Calculated properties

| Compound | System | Functional | Remark | Migration barrier of the lowest-energy single hop, relative to its starting site [eV] |
|---|---|---|---|---|
| added Zr atom in a-Ru$_{50}$Ti$_{50}$ | relaxed from the largest voids, site-averaged | PBEsol on r2SCAN geometries | the same calculation in r2SCAN missed its lab check; a learned potential made the glass; single hops understate the barrier to diffusion | 1.25 |